Computed values

r2SCAN meta-GGA run on Ba2IrTaO6 (space group Fm-3m) finished: theoretical energy gap = 1.92 eV
HSE06, with the vacuum from r²SCAN+rVV10 run on PbGe3O6 (0001) (space group P-3) finished: HSE06 ionisation potential (IP) = 4.25 eV, E_vac − E_CBM (HSE06, most stable face) = 1.16 eV
r2SCAN meta-GGA run on Ra2ScGaO5 (space group Cmcm) finished: density ρ = 7.46 g/cc, energy relative to the most stable decomposition products = -32 meV atom⁻¹, cohesive energy = 5.62 eV atom⁻¹
Our DFT code (r²SCAN) run on GaSe with 10^16.55 phosphorus dopant atoms per cubic centimetre, synthesized at 900 °C with the anion share set to 1 finished: log10 of the hole concentration in cm⁻³ = 16.02, log10 of the compensating charge density in e/cm³ = 14, log₁₀ of the solubility C_sol in cm⁻³ = 18.24, dopant supersaturation = -0.489 eV
HSE06 hybrid DFT run on β-Ga2O3 (space group C2/m) finished: theoretical direct gap E_g^dir = 4.26 eV; vs expt.: smallest direct gap 4.9 eV (β, ARPES)
DD-RSH-CAM with spin-orbit coupling run on Tl2SiSe3 (space group P-1) finished: theoretical energy gap = 2.12 eV; vs expt.: Tl2SiSe3 (phase not stated): band gap 2.1 eV
r²SCAN+rVV10 run on Zr2ReTc (space group Fm-3m) finished: ΔE_f = -0.31 eV atom⁻¹
r²SCAN+rVV10 run on LaNbO2F4 (space group P63/m) finished: ΔE_f = -3.77 eV atom⁻¹
r2SCAN meta-GGA run on YAP (YAlO3) finished: ΔE_f = -3.64 eV atom⁻¹; vs expt.: formation enthalpy -1813.4 kJ/mol (perovskite, 298 K)
r2SCAN meta-GGA run on Ca3Si4 (space group P-4m2) finished: volume = 22.1 Å3/atom
VASP (PBEsol) run on Ge:Ga ([Ga] = 10^20.03 cm⁻³) grown at 850 °C finished: log10 of the hole concentration in cm⁻³ = 20.03, log₁₀ of the solubility C_sol in cm⁻³ = 20.93, dopant supersaturation = -0.679 eV
DFT (PBE) run on H–Si–NH–Si–OCH3 dimer at ε = −1% finished: ΔE(strain + steric) = 0.13 eV per dimer, ionisation energy I = 3.51 eV
r2SCAN meta-GGA run on Na4BaSrO4 (space group P-3m1) finished: net magnetization = 0.00 μB per atom
r2SCAN meta-GGA run on Li3GdSb2 (space group P-3m1) finished: ΔE_f = -0.96 eV atom⁻¹
r²SCAN+rVV10 run on cubic antiperovskite Sr3AsN finished: ΔE_f = -1.11 eV atom⁻¹
DFT (PBE) run on BaCu2 (space group P6/mmm) finished: density ρ = 5.82 g/cc, energy relative to the most stable decomposition products = 21 meV atom⁻¹, cohesive energy = 3.02 eV atom⁻¹, electronic DOS g(E_F) = 0.44 per eV per atom
r²SCAN+rVV10 run on PbCdO3 (space group R3c) finished: volume = 13.6 Å3/atom
DD-RSH-CAM with spin-orbit coupling run on Mg2ZnI6 (space group P-31m) finished: theoretical lowest direct band-to-band transition energy minus band gap in DD-RSH-CAM = 0.14 eV
DFT (PBE) run on CsLa2Au3Si3 (space group P-6m2) finished: density ρ = 7.59 g/cc, energy relative to the most stable decomposition products = 46 meV atom⁻¹, cohesive energy = 4.17 eV atom⁻¹, electronic DOS g(E_F) = 0.54 per eV per atom
effective-mass theory with HSE06 parameters and dopant level run on Si with 3×10¹³ cm⁻³ Ga at +0.52% strain finished: binding energy (BE) = 43.1 meV
DFT (PBE) run on Ba3La3Rh11 (space group P3m1) finished: ΔE_f = -0.38 eV atom⁻¹
r2SCAN meta-GGA run on H/Si4Ge2/H under 0.5% tensile strain at a sheet electron density of 4×10¹² cm⁻² finished: electric-field-induced change in E_g = -227 meV
r²SCAN+rVV10 run on YBF (space group P-3m1) finished: ΔE_f = -2.21 eV atom⁻¹
PBEsol ΔSCF estimate run on YOBr (space group P4/nmm) finished: Ce(III) 5d level depth below E_C (est.) = 0.64 eV